Relaxed structures from a DFT study of these cases:
- an O vacancy with added H near the interface of monoclinic HfO2(001) on amorphous SiO2
- an O vacancy near the interface of monoclinic HfO2(001) on amorphous SiO2

They can include metastable forms and reference structures, such as a clean host or a free molecule. Learned potentials proposed many of the starting structures, and made any amorphous part.

A periodic cell (HHf50O177Si39, charge +2, net moment 1 μB), relaxed in r2SCAN:
267
Lattice="11.4649 0 0 0.1224 11.5557 0 0 0 26.6217" pbc="T T T"
O 0.534 4.08 0.05
O 10.507 1.839 0.106
O 2.849 8.647 0.096
O 7.939 8.835 0.14
O 3.424 11.311 0.062
O 1.154 6.741 0.207
O 6.164 4.166 0.294
O 2.764 2.275 0.497
O 9.646 5.285 0.534
O 0.551 9.329 0.471
O 7.365 0.326 0.666
O 5.431 7.016 0.759
Hf 5.47 11.392 0.815
Hf 3.517 6.772 0.942
Hf 9.983 8.985 0.987
Hf 0.797 2.237 1.21
Hf 7.773 4.467 1.234
Hf 9.216 0.774 1.432
Hf 4.732 3.206 1.364
Hf 2.354 10.079 1.547
Hf 0.132 5.571 1.578
O 3.603 4.885 1.742
Hf 6.823 7.944 1.681
O 1.175 0.306 1.778
O 8.284 2.625 1.769
O 5.876 9.694 1.903
O 10.633 7.343 2.01
O 5.499 1.422 2.337
O 10.149 10.665 2.414
O 7.745 6.135 2.464
O 0.912 3.748 2.55
O 3.277 8.362 2.571
O 10.783 1.722 2.727
O 8.617 8.646 2.734
O 3.914 10.986 2.671
O 6.304 3.988 2.817
O 1.686 6.255 2.818
O 3.567 2.832 3.22
O 10.328 5.096 3.23
O 8.137 0.524 3.258
O 1.246 9.724 3.277
O 5.888 7.555 3.507
Hf 7.148 2.268 3.689
Hf 2.625 4.599 3.697
Hf 9.497 6.95 3.72
Hf 4.838 9.319 3.738
Hf 0.335 11.543 3.671
Hf 3.969 1.039 4.034
Hf 1.776 7.908 4.139
Hf 8.663 10.275 4.106
Hf 10.863 3.341 4.16
Hf 6.32 5.658 4.178
O 1.949 0.756 4.41
O 8.856 3.017 4.492
O 4.324 5.362 4.481
O 6.651 10.008 4.459
O 11.23 7.535 4.571
O 5.861 1.292 5.024
O 1.318 3.615 5.103
O 8.223 5.906 5.12
O 10.544 10.536 5.053
O 3.653 8.222 5.164
O 11.158 1.45 5.332
O 4.356 10.705 5.317
O 6.601 3.753 5.388
O 2.065 6.061 5.418
O 8.95 8.367 5.381
O 3.598 2.027 5.907
O 1.363 8.962 5.921
O 8.272 11.29 5.924
O 10.5 4.362 5.962
O 5.959 6.559 6.062
Hf 1.594 1.722 6.294
Hf 10.851 8.599 6.349
Hf 6.273 10.942 6.29
Hf 8.478 4.038 6.352
Hf 3.931 6.335 6.384
Hf 9.9 0.4 6.713
Hf 5.319 2.729 6.726
Hf 3.106 9.631 6.745
Hf 0.774 5.049 6.792
Hf 7.701 7.324 6.793
O 8.971 2.221 7.132
O 6.71 9.104 7.098
O 2.155 11.435 7.062
O 4.358 4.505 7.152
O 11.319 6.84 7.244
O 10.881 10.259 7.646
O 6.207 1.026 7.657
O 1.653 3.337 7.721
O 8.576 5.632 7.776
O 4.004 7.935 7.776
O 0.101 1.271 7.947
O 4.776 10.502 7.924
O 7.013 3.607 7.997
O 9.349 8.172 8.039
O 2.445 5.908 8.051
O 8.824 0.065 8.521
O 2 9.27 8.513
O 4.272 2.397 8.567
O 11.161 4.696 8.635
O 6.663 7.016 8.694
Hf 7.907 1.856 8.907
Hf 5.669 8.787 8.935
Hf 1.075 11.084 8.878
Hf 3.318 4.186 8.98
Hf 10.229 6.5 9.081
Hf 4.702 0.561 9.292
Hf 0.144 2.873 9.372
Hf 7.105 5.184 9.442
Hf 9.374 9.811 9.356
Hf 2.485 7.532 9.455
O 2.703 0.171 9.735
O 7.384 9.528 9.724
O 9.631 2.422 9.874
O 5.092 4.878 9.859
O 0.532 7.103 9.933
O 11.25 10.109 10.203
O 6.579 0.819 10.255
O 2.035 3.091 10.318
O 8.97 5.351 10.404
O 4.402 7.742 10.423
O 0.449 0.976 10.534
O 7.323 3.273 10.541
O 5.123 10.199 10.511
O 2.822 5.557 10.637
O 9.68 7.901 10.742
O 4.304 1.524 11.117
O 2.107 8.902 11.149
O 8.966 10.929 11.141
O 11.262 3.836 11.268
Hf 2.293 1.228 11.492
O 6.716 6.092 11.533
Hf 9.214 3.619 11.601
Hf 4.717 5.871 11.64
Hf 7.05 10.442 11.601
Hf 0.102 8.224 11.731
Hf 6.138 2.164 11.811
Hf 10.746 11.502 11.831
Hf 3.868 9.394 11.888
Hf 1.547 4.573 12.057
H 3.073 11.118 12.253
Hf 8.403 7.022 12.409
O 7.475 8.743 12.382
O 5.009 3.827 12.479
O 1.487 6.862 12.557
O 11.011 9.815 12.717
O 9.68 1.595 12.829
O 2.544 2.867 12.847
O 7.214 0.628 12.891
O 0.887 0.548 13.049
O 7.641 3.021 13.037
O 4.024 7.688 13.004
O 5.356 10.543 13.041
O 9.356 4.925 13.106
O 10.493 7.058 13.177
O 3.298 5.366 13.277
O 4.79 1.597 13.621
Si 3.996 3.097 13.56
Si 2.726 6.858 13.6
Si 8.275 1.655 13.662
O 0.478 4.78 13.672
Si 10.584 5.578 13.97
O 1.688 9.795 14.213
Si 5.045 0.054 14.257
O 8.103 6.947 14.376
Si 0.904 11.256 14.431
O 10.837 11.049 14.964
O 3.866 3.511 15.066
O 2.313 7.378 15.073
O 3.909 11.065 15.059
O 8.215 1.644 15.279
O 6.161 0.208 15.391
Si 1.642 8.789 15.523
O 8.978 9.166 15.507
O 10.415 5.404 15.567
O 1.532 0.399 15.7
Si 8.257 7.715 15.778
O 11.545 8.682 15.893
Si 10.374 9.825 15.956
Si 6.895 1.37 16.242
Si 2.916 11.13 16.324
O 5.996 2.724 16.388
O 6.794 7.894 16.412
Si 4.612 3.583 16.492
O 2.467 9.596 16.67
O 4.796 5.16 16.763
O 9.086 6.98 16.986
Si 10.285 5.904 17.106
O 10.276 10.414 17.438
O 3.552 2.976 17.534
O 3.435 0.331 17.576
O 0.199 6.61 17.578
O 4.591 7.71 17.64
O 7.194 0.793 17.714
Si 6.093 8.334 17.786
Si 4.229 6.149 17.926
O 6.298 9.925 17.868
O 2.651 5.99 18.129
O 10.023 4.753 18.256
Si 3.101 1.7 18.4
O 1.526 1.712 18.715
Si 7.038 11.083 18.724
Si 1.242 6.39 18.791
Si 10.092 10.61 19.025
O 5.019 5.663 19.249
O 6.669 7.718 19.186
O 8.493 10.675 19.328
O 10.752 0.395 19.456
O 4.015 1.733 19.711
Si 10.729 4.42 19.715
O 0.678 5.21 19.74
O 1.395 7.735 19.659
O 10.789 9.384 19.827
Si 0.394 1.494 19.862
O 5.978 11.379 19.905
O 11.03 2.864 19.988
Si 6.167 6.451 20.059
O 7.417 5.488 20.348
Si 0.746 8.948 20.479
O 1.832 10.162 20.466
Si 4.849 0.788 20.715
O 9.825 4.893 20.98
O 1.189 1.034 21.225
O 5.871 1.71 21.549
O 5.473 6.831 21.489
O 3.692 0.012 21.586
Si 8.35 5.045 21.589
Si 2.207 11.27 21.601
O 5.229 4.191 21.981
O 0.496 8.545 22.04
O 7.766 3.625 22.183
Si 6.269 3.014 22.388
Si 5.032 5.696 22.554
O 8.293 6.22 22.741
O 1.715 10.635 23.042
O 3.539 5.815 23.101
Si 0.745 9.358 23.411
O 6.072 2.505 23.93
O 5.981 5.813 23.868
Si 7.358 6.603 24.024
O 10.805 9.833 24.055
O 7.029 8.161 24.325
O 10.078 0.715 24.353
O 11.228 2.988 24.408
O 1.701 4.683 24.36
O 8.267 10.376 24.497
O 3.537 1.428 24.568
Si 3.215 5.172 24.556
O 1.342 8.388 24.569
O 10.691 5.497 24.759
Si 9.775 10.78 24.822
Si 4.81 2.432 24.906
O 4.12 3.885 24.981
Si 0.325 4.362 25.055
Si 11.083 1.617 25.19
Si 7.266 9.409 25.332
O 8.114 6.032 25.354
O 1.112 1.047 25.64
O 3.432 6.23 25.706
Si 9.669 6.204 25.781
O 6.002 10.286 25.826
Si 2.742 1.09 25.936
O 10.126 7.716 26.014
Si 1.357 8.215 26.166
O 5.19 1.821 26.389
O 9.845 10.816 26.473

A periodic cell (HHf50O177Si39, charge +2, net moment 1 μB), relaxed in r2SCAN:
267
Lattice="11.4649 0 0 0.1224 11.5557 0 0 0 26.6217" pbc="T T T"
O 0.534 4.079 0.046
O 10.482 1.839 0.098
O 2.882 8.639 0.088
O 7.936 8.848 0.119
O 3.437 11.315 0.096
O 1.177 6.733 0.206
O 6.121 4.156 0.303
O 2.776 2.288 0.52
O 0.59 9.307 0.504
O 7.445 0.251 0.631
O 9.65 5.29 0.551
Hf 5.672 11.399 0.662
O 5.468 6.998 0.759
Hf 3.554 6.776 0.923
Hf 9.996 9.018 0.962
Hf 0.773 2.234 1.207
Hf 7.74 4.497 1.221
Hf 9.12 0.79 1.388
Hf 4.704 3.186 1.376
Hf 2.397 10.094 1.54
Hf 0.132 5.584 1.571
Hf 6.823 7.996 1.669
O 1.179 0.309 1.783
O 8.29 2.692 1.807
O 3.591 4.9 1.759
O 5.834 9.725 1.889
O 10.634 7.359 2.012
O 5.464 1.454 2.378
O 10.125 10.695 2.406
O 0.907 3.773 2.543
O 7.748 6.165 2.464
O 3.28 8.352 2.573
O 10.806 1.753 2.739
O 8.61 8.673 2.728
O 6.288 4.032 2.823
O 1.657 6.275 2.841
O 3.84 10.968 2.79
O 3.531 2.85 3.248
O 10.33 5.119 3.247
O 8.139 0.562 3.292
O 1.238 9.732 3.284
O 5.887 7.58 3.504
Hf 0.324 11.554 3.641
Hf 7.129 2.292 3.666
Hf 2.61 4.618 3.686
Hf 9.492 6.967 3.695
Hf 4.824 9.344 3.734
Hf 3.965 1.05 4.023
Hf 10.85 3.351 4.138
Hf 1.764 7.931 4.121
Hf 8.663 10.304 4.082
Hf 6.316 5.689 4.154
O 1.927 0.786 4.424
O 8.842 3.046 4.508
O 4.316 5.394 4.481
O 6.646 10.037 4.455
O 11.221 7.556 4.581
O 5.856 1.305 5.05
O 1.297 3.625 5.112
O 8.212 5.919 5.124
O 10.539 10.539 5.058
O 3.64 8.235 5.172
O 11.132 1.462 5.339
O 6.578 3.77 5.393
O 2.053 6.066 5.431
O 8.936 8.377 5.383
O 4.355 10.709 5.358
O 3.589 2.029 5.941
O 8.272 11.293 5.939
O 10.489 4.375 5.98
O 1.361 8.961 5.954
O 5.956 6.578 6.068
Hf 1.58 1.734 6.271
Hf 8.467 4.054 6.328
Hf 10.842 8.618 6.33
Hf 6.273 10.965 6.273
Hf 3.933 6.352 6.351
Hf 9.893 0.418 6.694
Hf 5.317 2.737 6.712
Hf 3.104 9.648 6.74
Hf 0.756 5.062 6.768
Hf 7.703 7.335 6.772
O 8.953 2.233 7.135
O 6.7 9.113 7.098
O 2.123 11.431 7.061
O 4.337 4.514 7.152
O 11.311 6.857 7.256
O 6.203 1.043 7.676
O 1.646 3.366 7.735
O 10.877 10.278 7.66
O 8.578 5.657 7.786
O 4.006 7.944 7.785
O 0.089 1.299 7.946
O 4.773 10.521 7.935
O 7.005 3.631 7.996
O 9.345 8.195 8.048
O 2.44 5.939 8.051
O 8.834 0.092 8.541
O 4.29 2.418 8.614
O 2.033 9.292 8.584
O 11.166 4.73 8.66
O 6.656 7.031 8.711
Hf 7.892 1.873 8.891
Hf 3.314 4.188 8.95
Hf 5.682 8.804 8.903
Hf 1.057 11.099 8.86
Hf 10.228 6.525 9.07
Hf 4.702 0.56 9.283
Hf 9.387 9.837 9.34
Hf 0.113 2.889 9.35
Hf 7.104 5.194 9.42
Hf 2.49 7.499 9.399
O 2.684 0.244 9.694
O 7.395 9.565 9.704
O 9.61 2.462 9.868
O 5.085 4.896 9.851
O 0.544 7.182 9.944
O 11.261 10.103 10.228
O 6.57 0.827 10.271
O 2.019 3.076 10.329
O 8.956 5.37 10.407
O 0.412 0.989 10.524
O 7.298 3.285 10.547
O 4.366 7.744 10.457
O 5.13 10.19 10.496
O 2.804 5.54 10.624
O 9.662 7.912 10.771
O 4.285 1.436 11.183
O 8.975 10.93 11.154
O 11.251 3.835 11.28
O 2.134 9.042 11.33
Hf 2.264 1.312 11.431
Hf 9.196 3.647 11.59
Hf 4.716 5.822 11.643
O 6.699 6.083 11.558
Hf 7.055 10.469 11.565
H 2.478 10.62 11.732
Hf 6.134 2.164 11.821
Hf 11.528 8.245 11.76
Hf 10.747 11.511 11.842
Hf 4.004 9.276 11.914
Hf 1.528 4.587 12.051
O 7.357 8.737 12.349
Hf 8.371 7.044 12.4
O 4.989 3.818 12.475
O 1.52 6.906 12.52
O 9.688 1.583 12.847
O 10.999 9.835 12.75
O 7.205 0.625 12.897
O 2.526 2.878 12.852
O 0.966 0.526 13.034
O 7.646 3.015 13.034
O 4.081 7.609 13.05
O 5.272 10.602 13.007
O 9.338 4.958 13.097
O 10.49 7.086 13.188
O 3.257 5.335 13.278
Si 3.972 3.112 13.576
Si 2.722 6.838 13.609
O 4.784 1.623 13.656
Si 8.278 1.649 13.666
O 0.473 4.84 13.666
Si 10.561 5.604 13.972
O 1.699 9.804 14.23
Si 5.03 0.079 14.272
O 8.116 6.996 14.368
Si 0.928 11.266 14.442
O 10.857 11.081 14.969
O 3.851 3.533 15.08
O 2.3 7.379 15.069
O 3.903 11.067 15.065
O 8.212 1.636 15.281
O 6.168 0.188 15.384
Si 1.64 8.793 15.533
O 8.98 9.21 15.509
O 10.386 5.398 15.562
O 1.546 0.411 15.713
Si 8.272 7.75 15.78
O 11.541 8.7 15.892
Si 10.382 9.857 15.963
Si 6.894 1.355 16.246
Si 2.921 11.129 16.343
O 5.985 2.702 16.376
O 6.808 7.901 16.412
Si 4.613 3.577 16.502
O 2.471 9.594 16.68
O 4.823 5.149 16.773
O 9.117 7.019 16.978
Si 10.293 5.915 17.101
O 10.293 10.438 17.446
O 3.554 2.968 17.54
O 0.229 6.597 17.539
O 3.459 0.325 17.584
O 4.607 7.7 17.639
O 7.194 0.781 17.715
Si 6.106 8.326 17.794
Si 4.249 6.139 17.935
O 6.306 9.918 17.874
O 2.67 5.974 18.117
O 10.026 4.773 18.254
Si 3.111 1.692 18.412
O 1.535 1.684 18.711
Si 7.043 11.074 18.735
Si 1.261 6.394 18.77
Si 10.103 10.612 19.039
O 6.689 7.703 19.184
O 5.034 5.657 19.257
O 8.501 10.667 19.33
O 10.751 0.4 19.476
O 1.419 7.755 19.606
O 4.026 1.73 19.719
Si 10.742 4.428 19.71
O 0.684 5.231 19.73
O 10.805 9.381 19.827
Si 0.405 1.491 19.868
O 5.98 11.37 19.908
O 11.057 2.873 19.962
Si 6.189 6.44 20.069
O 7.437 5.475 20.349
Si 0.773 8.945 20.465
O 1.842 10.174 20.451
Si 4.856 0.781 20.725
O 9.841 4.879 20.977
O 1.202 1.04 21.228
O 5.883 1.704 21.545
O 5.495 6.827 21.492
O 3.698 0.009 21.591
Si 8.366 5.019 21.592
Si 2.211 11.268 21.606
O 5.252 4.191 21.975
O 0.558 8.507 22.017
O 7.782 3.597 22.172
Si 6.279 3.005 22.389
Si 5.048 5.692 22.559
O 8.317 6.18 22.749
O 1.714 10.622 23.033
O 3.549 5.812 23.087
Si 0.75 9.334 23.394
O 6.071 2.495 23.925
O 5.994 5.809 23.871
Si 7.383 6.581 24.026
O 10.776 9.794 23.957
O 10.126 0.69 24.323
O 7.107 8.146 24.28
O 11.241 2.977 24.406
O 1.692 4.704 24.351
Si 3.212 5.17 24.542
O 8.275 10.403 24.5
O 3.532 1.417 24.587
O 1.338 8.394 24.579
O 10.682 5.485 24.763
Si 9.806 10.755 24.795
Si 4.804 2.428 24.9
O 4.112 3.876 24.946
Si 0.323 4.355 25.054
Si 11.085 1.606 25.195
Si 7.27 9.405 25.293
O 8.113 6.006 25.37
O 1.119 1.069 25.683
O 3.455 6.221 25.693
O 5.935 10.19 25.717
Si 9.671 6.199 25.792
Si 2.755 1.086 25.973
O 10.128 7.71 26.016
Si 1.383 8.213 26.177
O 5.206 1.818 26.377
O 9.969 10.765 26.422

A periodic cell (HHf50O177Si39, charge +2, net moment 1 μB), relaxed in r2SCAN:
267
Lattice="11.4649 0 0 0.1224 11.5557 0 0 0 26.6217" pbc="T T T"
O 0.539 4.088 0.038
O 10.489 1.813 0.11
O 1.232 6.735 0.11
O 2.932 8.646 0.099
O 7.947 8.812 0.108
O 3.451 11.33 0.082
O 6.156 4.159 0.312
O 2.782 2.298 0.54
O 9.659 5.274 0.528
O 0.62 9.282 0.491
O 7.456 0.23 0.627
O 5.375 7.012 0.736
Hf 5.681 11.391 0.694
Hf 10.001 9.001 0.974
Hf 3.496 6.812 1.127
Hf 0.779 2.214 1.218
Hf 7.77 4.465 1.24
Hf 9.124 0.766 1.407
Hf 4.739 3.18 1.409
Hf 0.106 5.538 1.598
Hf 6.805 7.954 1.647
Hf 2.42 10.116 1.553
O 1.194 0.301 1.776
O 8.313 2.662 1.815
O 3.638 4.891 1.776
O 5.866 9.705 1.894
O 10.676 7.336 1.998
O 5.479 1.433 2.383
O 7.746 6.151 2.442
O 10.138 10.665 2.402
O 0.913 3.768 2.542
O 3.295 8.352 2.585
O 10.825 1.731 2.746
O 8.614 8.639 2.708
O 6.307 4.002 2.831
O 1.72 6.282 2.76
O 3.874 10.954 2.779
O 10.332 5.096 3.216
O 8.149 0.538 3.292
O 3.548 2.844 3.253
O 1.255 9.726 3.267
O 5.875 7.551 3.473
Hf 7.149 2.272 3.696
Hf 2.622 4.599 3.707
Hf 9.492 6.961 3.705
Hf 0.337 11.544 3.664
Hf 4.861 9.343 3.76
Hf 3.98 1.041 4.045
Hf 1.763 7.93 4.146
Hf 8.675 10.28 4.096
Hf 10.862 3.325 4.168
Hf 6.321 5.667 4.173
O 1.942 0.764 4.422
O 8.86 3.025 4.511
O 4.321 5.377 4.482
O 6.664 10.007 4.466
O 11.229 7.536 4.565
O 10.552 10.535 5.049
O 5.872 1.298 5.051
O 1.313 3.618 5.107
O 8.225 5.917 5.104
O 3.649 8.237 5.163
O 11.152 1.456 5.343
O 6.6 3.767 5.396
O 2.057 6.066 5.402
O 8.952 8.371 5.368
O 4.381 10.712 5.356
O 3.6 2.029 5.923
O 1.362 8.969 5.923
O 8.284 11.283 5.929
O 10.499 4.375 5.962
O 5.957 6.578 6.053
Hf 1.597 1.723 6.297
Hf 10.847 8.608 6.347
Hf 6.287 10.953 6.306
Hf 8.479 4.043 6.352
Hf 3.929 6.345 6.378
Hf 9.902 0.406 6.715
Hf 5.322 2.735 6.731
Hf 0.77 5.056 6.791
Hf 7.7 7.333 6.788
Hf 3.113 9.64 6.752
O 8.972 2.227 7.14
O 4.358 4.516 7.15
O 6.714 9.11 7.105
O 2.158 11.439 7.071
O 11.318 6.848 7.24
O 10.883 10.264 7.647
O 6.211 1.033 7.673
O 1.653 3.346 7.725
O 8.575 5.644 7.769
O 4.006 7.942 7.776
O 4.78 10.507 7.942
O 0.104 1.277 7.953
O 7.015 3.614 8.001
O 2.443 5.92 8.043
O 9.348 8.183 8.033
O 8.825 0.071 8.526
O 2.001 9.277 8.516
O 4.276 2.409 8.576
O 11.16 4.704 8.634
O 6.663 7.022 8.691
Hf 7.908 1.862 8.912
Hf 5.67 8.793 8.94
Hf 1.077 11.091 8.882
Hf 3.317 4.194 8.976
Hf 10.227 6.508 9.076
Hf 4.702 0.569 9.301
Hf 0.146 2.881 9.373
Hf 7.104 5.192 9.437
Hf 9.372 9.818 9.357
Hf 2.483 7.539 9.454
O 2.703 0.178 9.743
O 7.384 9.535 9.728
O 9.633 2.428 9.877
O 5.091 4.89 9.856
O 0.529 7.114 9.929
O 11.248 10.115 10.206
O 6.58 0.826 10.264
O 2.036 3.1 10.323
O 8.969 5.356 10.394
O 4.4 7.75 10.424
O 0.45 0.984 10.537
O 7.322 3.281 10.544
O 5.125 10.205 10.518
O 2.818 5.566 10.63
O 9.676 7.909 10.738
O 4.304 1.529 11.129
O 2.104 8.915 11.148
O 8.966 10.939 11.143
O 11.262 3.847 11.267
Hf 2.292 1.238 11.498
O 6.714 6.103 11.529
Hf 9.213 3.628 11.597
Hf 4.716 5.883 11.633
Hf 7.049 10.454 11.604
Hf 0.098 8.238 11.726
Hf 6.138 2.174 11.816
Hf 10.744 11.514 11.83
Hf 3.864 9.408 11.89
Hf 1.547 4.582 12.053
H 3.067 11.129 12.263
Hf 8.396 7.034 12.407
O 7.472 8.755 12.385
O 5.009 3.838 12.474
O 1.482 6.874 12.55
O 11.01 9.828 12.719
O 9.681 1.606 12.83
O 7.215 0.638 12.896
O 2.544 2.879 12.856
O 7.643 3.032 13.041
O 4.019 7.703 13.005
O 5.355 10.557 13.042
O 0.883 0.562 13.052
O 9.348 4.946 13.092
O 10.486 7.076 13.178
O 3.295 5.38 13.268
O 4.79 1.612 13.633
Si 4 3.114 13.56
Si 2.721 6.87 13.592
Si 8.277 1.666 13.663
O 0.473 4.795 13.666
Si 10.578 5.591 13.957
O 1.684 9.804 14.211
Si 5.044 0.065 14.26
O 8.08 6.959 14.374
Si 0.899 11.265 14.431
O 10.832 11.059 14.967
O 3.894 3.556 15.061
O 2.305 7.384 15.067
O 3.909 11.069 15.059
O 8.219 1.649 15.28
O 6.161 0.213 15.395
O 10.389 5.406 15.549
Si 1.634 8.794 15.516
O 8.967 9.177 15.497
O 1.53 0.404 15.699
Si 8.238 7.73 15.772
O 11.536 8.687 15.882
Si 10.365 9.829 15.948
Si 6.901 1.373 16.243
Si 2.912 11.13 16.32
O 6.003 2.725 16.395
O 6.782 7.918 16.421
Si 4.626 3.592 16.494
O 2.459 9.598 16.666
O 4.829 5.159 16.804
O 9.068 6.99 16.977
Si 10.263 5.91 17.082
O 10.265 10.403 17.437
O 3.547 2.973 17.51
O 0.18 6.613 17.546
O 3.433 0.327 17.574
O 4.572 7.716 17.634
O 7.204 0.794 17.714
Si 6.069 8.349 17.791
Si 4.211 6.157 17.931
O 6.271 9.941 17.884
O 2.629 5.975 18.082
O 10.004 4.756 18.228
Si 3.09 1.704 18.379
O 1.511 1.717 18.679
Si 7.034 11.093 18.729
Si 1.229 6.395 18.752
Si 10.084 10.608 19.022
O 6.629 7.737 19.201
O 4.949 5.706 19.296
O 8.485 10.668 19.33
O 10.739 0.401 19.437
O 1.41 7.754 19.592
O 3.993 1.746 19.699
Si 10.711 4.428 19.684
O 0.652 5.237 19.722
Si 0.382 1.503 19.829
O 10.79 9.389 19.83
O 5.985 11.417 19.913
O 11.024 2.875 19.954
Si 6.122 6.48 20.082
O 7.368 5.505 20.346
Si 0.765 8.95 20.44
O 1.832 10.181 20.426
Si 4.828 0.809 20.707
O 9.792 4.886 20.941
O 1.183 1.055 21.19
O 5.453 6.861 21.528
O 3.677 0.022 21.571
O 5.813 1.747 21.564
Si 8.325 5.043 21.56
Si 2.192 11.288 21.567
O 5.173 4.23 22.029
O 0.57 8.507 21.998
O 7.725 3.633 22.154
Si 6.228 3.046 22.393
Si 5.025 5.738 22.607
O 8.3 6.201 22.724
O 1.684 10.659 23.002
O 3.542 5.895 23.204
Si 0.755 9.352 23.358
O 6.061 2.557 23.944
O 5.993 5.835 23.901
Si 7.391 6.604 24.012
O 10.776 9.749 23.955
O 10.15 0.649 24.325
O 1.665 4.6 24.304
O 7.101 8.165 24.265
O 11.172 2.957 24.419
O 1.409 8.442 24.54
O 8.28 10.403 24.51
O 3.533 1.496 24.602
Si 3.14 5.129 24.564
O 10.697 5.49 24.743
Si 9.818 10.721 24.796
Si 4.82 2.474 24.94
O 4.13 3.946 25.036
Si 0.287 4.322 25.046
Si 11.082 1.579 25.207
O 8.132 6.032 25.348
Si 7.271 9.407 25.299
O 1.133 1.089 25.683
O 5.939 10.184 25.737
O 3.172 6.189 25.806
Si 9.683 6.197 25.778
Si 2.769 1.112 25.983
O 10.174 7.693 26.019
Si 1.455 8.27 26.129
O 5.222 1.832 26.395
O 9.99 10.727 26.421
